Calculated properties

the tetragonal AgAlSe$_{2}$(101)/tetragonal MgGeP$_{2}$(101) heterojunction, coincidence cell 2 was studied in r2SCAN+rVV10 with dielectric-dependent hybrid r2SCAN band edges (remark: this method missed its lab check), where its valence-band offset (AgAlSe$_{2}$ minus MgGeP$_{2}$) equals -0.55 eV and its conduction-band offset (AgAlSe$_{2}$ minus MgGeP$_{2}$) equals -0.03 eV.
Within r2SCAN+rVV10 with HSE06 band edges, R-3m Bi(01-12) on P63/mmc BaAgSb(10-10) (remark: this method failed a lab check: a barrier's change between two metals on one substrate) is found to have an n-SBH of 0.58 eV and a p-SBH of -0.23 eV.
Within r2SCAN+rVV10, P63/mmc MnBi(10-11) on P63mc BeO(11-20) (remark: this method failed a lab check: work of separation) is found to have a separation work of 0.71 J/m².
LuSi on Si(001), with segregated Li was studied in r2SCAN meta-GGA, where its energy per unit interface area equals 0.96 J/m².
the Zr$_{5}$Si$_{3}$–6H-SiC(0001) interface was studied in r2SCAN meta-GGA, where its energy per unit interface area equals 1.73 J/m².
Within r2SCAN+rVV10, ML GeS in contact with Os(0001) (remark: the sheet didn't stay whole) is found to have an unrelaxed interfacial cleavage energy of 2.293 J/m², an interfacial separation d$_{int}$ of 2.233 Å, a contact work function of 5.451 eV and a vacuum level with the sheet relative to that without it of -1.427 eV.
the orthorhombic MgGeN$_{2}$(010)/tetragonal AgGaTe$_{2}$(101) heterojunction was studied in r2SCAN+rVV10 with HSE06 band edges, where its valence-band offset (MgGeN$_{2}$ minus AgGaTe$_{2}$) equals -1.89 eV and its conduction-band offset (MgGeN$_{2}$ minus AgGaTe$_{2}$) equals 1.22 eV.
F as an interstitial at the interface of NiSi(100) on Si(111) (0.65×10¹⁴ per cm²) was studied in r2SCAN meta-GGA (remark: another sort of site lies lower; the contact is strongly strained; an idealized interface; this method failed its lab check), where its solute segregation energy ΔE$_{seg}$ referenced to a bulk-like site in Si equals -1.29 eV and its bulk-to-interface segregation energy ΔE$_{seg}$ (NiSi bulk reference) equals -2.83 eV.
Within r2SCAN+rVV10 with HSE06 band edges, monolayer SnS on PtTe2 (remark: this method failed a lab check: a barrier's change between two contacts, against spectra) is found to have an n-SBH of 1.15 eV and a p-SBH of 0.988 eV.
the trigonal CaCd$_{2}$P$_{2}$(0001)/tetragonal AgGaTe$_{2}$(110) heterojunction was studied in r2SCAN+rVV10 with HSE06 band edges, where its valence-band offset (CaCd$_{2}$P$_{2}$ minus AgGaTe$_{2}$) equals -0.13 eV and its conduction-band offset (CaCd$_{2}$P$_{2}$ minus AgGaTe$_{2}$) equals 0.42 eV.
the interface of BiAlO3 with Ag0.5Na0.5SbO3 grown on Ag0.5Na0.5SbO3(001) was studied in a dielectric-dependent hybrid with spin–orbit coupling (remark: this method failed a lab check: barrier for electrons), where its conduction-band offset (Ag0.5Na0.5SbO3 minus BiAlO3) equals -1.098 eV.
Within r2SCAN+rVV10 with HSE06 band edges, the trigonal GeO$_{2}$(10$\bar{1}$0)/cubic Si(110) heterojunction is found to have a valence-band offset (GeO$_{2}$ minus Si) of -3.70 eV and a conduction-band offset (GeO$_{2}$ minus Si) of 0.62 eV.
the ScSi–Si(110) interface, with interfacial F was studied in r2SCAN meta-GGA, where its energy per unit interface area equals -0.59 J/m².
trigonal La$_{2}$O$_{3}$(0001)/orthorhombic NiSi(001) was studied in r2SCAN+rVV10 (remark: this method missed its lab check), where its out-of-plane electronic dielectric constant of the film equals 4.41.
the CdPSe$_{3}$ homobilayer was studied in r2SCAN+rVV10 (remark: this method failed a lab check: work of separation), where its interfacial work of separation equals 0.25 J/m².
P63/mmc BN(0001) on P63/mmc MoS2(0001) was studied in r2SCAN+rVV10 with HSE06 band edges, where its valence-band offset (BN minus MoS$_{2}$) equals -0.55 eV and its conduction-band offset (BN minus MoS$_{2}$) equals 3.52 eV.